Simulation summary

amorphous SiO2 with one OH group to six Si (modelled as Si36O75H6), one HCl molecule / rev-vdW-DF2 on r2SCAN+rVV10 geometries (remark: not checked against measurements; the glass is a bond-switching model) / solution energy at the lowest site (from the free gas, negative if bound, median over 5 cells) -0.40 eV
ZrO2 glass, one H2 molecule / rev-vdW-DF2 on r2SCAN+rVV10 geometries (remark: not checked against measurements; a learned potential made the glass; for the intact gas, which may also react with the glass) / solution energy at the lowest site (from the free gas, negative if bound, median over 5 cells) 0.15 eV
hydrogenated a-SiCN containing 39 atom % H (Si36N22C28H54 supercell), one CO molecule / r2SCAN on r2SCAN+rVV10 geometries (remark: not checked against measurements; the glass is a bond-switching model; for the intact gas, which may also react with the glass) / solution energy at the lowest site (from the free gas, negative if bound, median over 5 cells) -0.08 eV
amorphous SiOCN with 11% H (modelled as Si40O40N18C10H14), one NO molecule / rev-vdW-DF2 on r2SCAN+rVV10 geometries (remark: not checked against measurements; the glass is a bond-switching model; the search can miss sites where the gas takes an electron or reacts) / solution energy at the lowest site (from the free gas, negative if bound, median over 5 cells) -0.35 eV